According to r2SCAN ΔSCF, an In atom (neighbours O at 2.11, 2.12, 2.16, 2.18, 2.30 and 2.41 Å; nearest metal Ga at 3.00 Å; 2.46 Å from the defect) at interstitial H (charge +1; as a hydroxyl; nearest metals Zn at 2.3 Å, Zn at 2.5 Å, In at 2.5 Å, In at 2.6 Å and In at 2.8 Å) in InGaZnO4 with an amorphous structure (remark: not checked against measurements; a learned potential made the glass; without the cell's charged background, about 0.2 eV higher per unit of positive charge) has an In 3d BE shift vs. mean In BE of the defect-free film of -0.20 eV.
According to LAK ΔSCF on r2SCAN geometries, an In atom (neighbours O at 2.08, 2.11, 2.11, 2.24, 2.29 and 2.52 Å; nearest metal Ga at 3.18 Å; 2.52 Å from the defect) at interstitial H (charge +1; as a hydroxyl; nearest metals In at 2.5 Å, In at 2.6 Å, In at 2.7 Å, In at 2.9 Å and In at 3.1 Å) in In-Ga-Zn oxide (amorphous, 10:1:1 metal atomic ratio) (remark: not checked against measurements; a learned potential made the glass; includes a lasting rearrangement of the glass; without the cell's charged background, about 0.2 eV higher per unit of positive charge) has an In 3d BE shift vs. mean In BE of the defect-free film of 0.30 eV.
At the r2SCAN ΔSCF level, an In atom (with a share of the trapped electrons; neighbours O at 2.27, 2.33 and 2.35 Å; nearest metal Zn at 3.32 Å; 1.66 Å from the defect) at an O vacancy (charge 0; the missing O was bonded to 2 In and 1 Ga; nearest metals In at 1.7 Å, In at 2.3 Å, Ga at 2.4 Å, Ga at 3.1 Å and Zn at 3.5 Å) in amorphous In-Ga-Zn oxide (In:Ga:Zn = 3:1:2) (remark: not checked against measurements; a learned potential made the glass; it may ionize in a larger cell) shows an In 3d BE shift vs. mean In BE of the defect-free film of -0.48 eV.
At the LAK ΔSCF on r2SCAN geometries level, an In atom (neighbours O at 2.11, 2.18, 2.24, 2.25 and 2.29 Å; H at 1.87 Å; nearest metal In at 3.07 Å; 1.87 Å from the defect) at an O vacancy holding two H (charge +2; as one H on metal and a hydroxyl; the missing O was bonded to 3 In; nearest metals In at 2.0 Å, In at 2.3 Å, In at 2.6 Å, In at 2.9 Å and In at 3.3 Å) in In-Ga-Zn oxide (amorphous, 5:1:6 metal atomic ratio) (remark: not checked against measurements; a learned potential made the glass; without the cell's charged background, about 0.2 eV higher per unit of positive charge) shows an In 3d BE shift vs. mean In BE of the defect-free film of 0.13 eV.
According to HSE06 ΔSCF on r2SCAN geometries, an In atom (neighbours O at 2.01, 2.11, 2.12, 2.20 and 2.25 Å; nearest metal In at 3.16 Å) in In-Ga-Zn oxide (amorphous, 4:1:1 metal atomic ratio) (quenched, defect-free, sample ID 1) (remark: not checked against measurements; a learned potential made the glass) has an In 3d BE shift vs. mean In BE of the defect-free film of 0.15 eV.
According to HSE06 ΔSCF on r2SCAN geometries, an In atom (with a share of the trapped electrons; neighbours O at 2.19, 2.25, 2.25, 2.28 and 2.31 Å; nearest metal Ga at 2.76 Å; 1.67 Å from the defect) at an O vacancy (charge 0; the missing O was bonded to 1 In, 2 Ga and 1 Zn; nearest metals Ga at 1.6 Å, In at 1.7 Å, Ga at 2.5 Å, Zn at 2.6 Å and In at 3.8 Å) in amorphous In-Ga-Zn oxide (In:Ga:Zn = 1:2:1) (remark: not checked against measurements; a learned potential made the glass) has an In 3d BE shift vs. mean In BE of the defect-free film of -0.43 eV.
According to HSE06 ΔSCF on r2SCAN geometries, an In atom (with a share of the trapped electrons; neighbours O at 2.13, 2.13, 2.22 and 2.31 Å; nearest metal Ga at 2.57 Å; 3.84 Å from the defect) at interstitial H (charge -1; as a hydroxyl; nearest metals Zn at 2.4 Å, Zn at 2.6 Å, Ga at 2.7 Å, In at 2.8 Å and In at 2.8 Å) in amorphous In-Ga-Zn oxide (In:Ga:Zn = 4:2:3) (remark: not checked against measurements; a learned potential made the glass; metals trap two of the electrons, and in HSE06 such forms are almost never as stable as charge +1; without the cell's charged background, about 0.2 eV higher per unit of positive charge) has an In 3d BE shift vs. mean In BE of the defect-free film of -0.38 eV.
At the PBEsol ΔSCF on r2SCAN geometries level, a vacancy of In next to interstitial H in bixbyite In2O3 (space group Ia-3) (charge -2, on the In site with 6 O at 2.13 to 2.23 Å, atom: In with 6 O at 2.08 to 2.26 Å, 3.3 Å from the defect) (remark: such values missed their lab check, which had only other elements) shows a ΔEB(In 3d) relative to the same site in the perfect lattice of -0.94 eV and an In 3d XPS chemical shift vs. the mean of all indium sites in the defect-free crystal of -0.98 eV.